| Crystal | Symmetry | Theory | Result |
|---|---|---|---|
| Heusler ErPd₂In | - | r2SCAN | bulk elastic modulus 120 GPa |
| Cu₅Ga₂Al | No. 139 | r2SCAN | volume-normalized absorption cross section of a small nanosphere in water (400–700 nm) 14 μm²/μm³; volume-normalized absorption cross section of a small nanosphere in water (700–1350 nm) 3.4 μm²/μm³ |